Computed values

| formula | symmetry | method | result |
|---|---|---|---|
| GaAgMg₆Ba₂ | R-3m | r²SCAN | heat of formation -0.14 eV/atom |
| NiBa₂F₆ | P-3m1 | r²SCAN+U shifted to the HSE06 gap | index of refraction at 589 nm for light polarized perpendicular to the c-axis 1.61; refractive index n_c at 589 nm 1.60 |
| CeLiRb₂I₆ | Fm-3m | r²SCAN+U | energy separation between the spin-up and spin-down valence band maxima 0.45 eV; CBM offset between the two spin channels 0.91 eV |
| Au₅Cu₂La₄ | P2/m | r²SCAN | smallest copper–copper separation d_min 2.36 Å; distance between the nearest copper and gold atoms 2.59 Å; smallest gold–gold separation d_min 2.84 Å; distance between the nearest lanthanum and gold atoms 3.10 Å |
| KSbSeS | P-1 | r²SCAN+rVV10 | bulk modulus B_0 20 GPa |
| Ca4Pd2Au3 | P-3m1 | r²SCAN | volume-normalized absorption cross section of a small nanosphere in water (400–700 nm) 33 μm²/μm³; volume-normalized absorption cross section of a small nanosphere in water (700–1350 nm) 5.1 μm²/μm³ |
| AlCu₂Ba₂F₁₂ | P-1 | r²SCAN | electron m* at 7° relative to the a axis 14 m0 |
| YPuS3 | Pnma | r²SCAN | effective density of states for holes at T = 300 K 8.9e+19 cm⁻³; separation of the two highest valence bands in the VBM spin channel 0.00 eV; separation of the valence-band edges of the two spin channels 0.83 eV |
| Mn2Co | I4/mmm | r²SCAN | modulus of rigidity (G) 92.7 GPa; elastic modulus (E) 222 GPa; Poisson's ratio ν 0.20; calculated density 7.45 g/cc; bulk modulus 122 GPa; universal anisotropy index A^U 0.56 |
| PuNpO₆ | P-1 | r²SCAN+rVV10 | electron effective mass along [11−1] 3.5 m0; electron m* at 9° relative to the a axis 22 m0 |
| Cs2InCrF6 | Fm-3m | r²SCAN+U | per-atom electron population of the occupied Cs(5p) states 5.9; DOS-weighted average of E − E_VBM over occupied Cs 5p states -7.18 eV; per-atom electron population of the occupied In(5s) states 1.8; DOS-weighted average of E − E_VBM over occupied In 5s states -1.23 eV; per-atom electron population of the occupied In(5p) states 0.5; DOS-weighted average of E − E_VBM over occupied In 5p states -5.25 eV |
| LiO2 | Pbca | r²SCAN | average Bader volume per Li atom 3.1 Å^3; average Bader volume per O atom 12.5 Å^3 |
| MgLa₂H₈ | Immm | r²SCAN | average Bader volume per La atom 19.5 Å^3; average Bader volume per Mg atom 6.1 Å^3; average Bader volume per H atom 9.0 Å^3 |
| NaBr₂F₈ | I422 | r²SCAN | magnetic moment on the bromine atom 0.12 Bohr magnetons; magnetic moment on the fluorine atom 0.05 Bohr magnetons |
| Au₄Rb₆F | P4/mnc | r²SCAN | mean Bader effective charge Q_B of Rb 0.75 e; mean Bader effective charge Q_B of Au -0.90 e; mean Bader effective charge Q_B of F -0.89 e |
| In₅Mg₃Ba₂ | P-4m2 | r²SCAN | interband part of Im ε(ω) at a photon energy of 3 eV 13; interband part of Im ε(ω) at a photon energy of 5 eV 3.6 |
| Al₂Ca₆N | I4/mmm | r²SCAN | heat of formation -0.44 eV/atom |
| CsCl-type CdYb | - | r²SCAN | partial DOS of Yb 5d states at E_F per eV and Yb atom 0.71; partial DOS of Yb 4f states at E_F per eV and Yb atom 0.99; partial DOS of Cd 4d states at E_F per eV and Cd atom 0.008 |
| Al₂AgCu₃ | C2/c | r²SCAN | partial DOS of Cu 3d states at E_F per eV and Cu atom 0.056; partial DOS of Ag 4d states at E_F per eV and Ag atom 0.044; partial DOS of Al 3p states at E_F per eV and Al atom 0.30 |
| Ag₃Ca₂F₇ | Cmc2₁ | r²SCAN | average Bader volume per Ag atom 19.3 Å^3; average Bader volume per Ca atom 11.6 Å^3; average Bader volume per F atom 14.5 Å^3 |
| Zn₆NbSc | P4/mmm | r²SCAN | intensity reflection coefficient at 450 nm 42 %; intensity reflection coefficient at 550 nm 45 %; intensity reflection coefficient at 633 nm 57 %; intensity reflection coefficient at 650 nm 59 % |
| K2Os3O5Cl7 | C2/c | r²SCAN | atomization energy per atom with SOC 4.08 eV/atom |
| Rb₆Te₂O₉ | C2/c | r²SCAN | formation energy relative to the convex hull 0.0 meV/atom; cohesion energy 3.59 eV/atom; calculated density 4.28 g/cc; formation energy with SOC -1.552 eV/atom |
| Cu₂PS₄ | I-42m | r²SCAN | volume scaling exponent of the magnetic moment 1.42; bulk modulus 48.8 GPa |
| Np₂TlCl₇ | C2/m | r²SCAN+U | energy separation between the spin-up and spin-down valence band maxima 1.77 eV; CBM offset between the two spin channels 0.62 eV |
| AuBaP | P6₃/mmc | r²SCAN+rVV10 | partial DOS of Ba 5d states at E_F per eV and Ba atom 0.12; partial DOS of Au 5d states at E_F per eV and Au atom 0.017; partial DOS of P 3p states at E_F per eV and P atom 0.051 |
| C₉H₁₄F₅PSe | P-1 | r²SCAN+rVV10 | per-atom electron population of the occupied C(2p) states 2.7; DOS-weighted average of E − E_VBM over occupied C 2p states -5.20 eV; per-atom electron population of the occupied H(1s) states 0.7; DOS-weighted average of E − E_VBM over occupied H 1s states -4.86 eV; per-atom electron population of the occupied P(3p) states 2.4; DOS-weighted average of E − E_VBM over occupied P 3p states -5.44 eV |
| Ni₂B | I4/mcm | r²SCAN | interband part of Im ε(ω) at a photon energy of 3 eV 12; interband part of Im ε(ω) at a photon energy of 5 eV 7.7 |
| TaBa₃As₄ | Pnma | r²SCAN+rVV10 | average Bader volume per Ba atom 28.7 Å^3; average Bader volume per Ta atom 18.7 Å^3; average Bader volume per As atom 36.2 Å^3 |
| LiMnInI4 | P21/m | r²SCAN+U+rVV10 | mean atomic volume 36.4 Å^3/atom |
| Co₆VTi₅ | Immm | r²SCAN | per-atom electron population of the occupied Ti(3d) states 2.9; occupied Ti 3d band center relative to the Fermi level -2.33 eV; per-atom electron population of the occupied V(3d) states 3.9; occupied V 3d band center relative to the Fermi level -1.60 eV; per-atom electron population of the occupied Co(3d) states 7.8; occupied Co 3d band center relative to the Fermi level -2.51 eV |
| C8H12CaN2O8 | P21/c | r²SCAN+rVV10 | hole effective mass along c 2.1 m0; m*_h,b 2.5 m0 |